{"formula": "the second transition state in the aqueous cleavage of the In-O bond of InF2(H2O)-OIn(OH)2(H2O) (a cluster model of In2O3) by H3PO4", "case": "3 further explicit waters, etchant at 1 mol/L, a path on which the metal first binds the new group; at this point: In-O breaks and H transfer", "xc": "ωB97M-V/SMD//B3LYP-D4", "In(central)–O(leaving) Wiberg index": 0.20, "IAO-derived charge of the indium center [e]": 1.60, "IAO atomic charge on the departing O atom [e]": -0.76}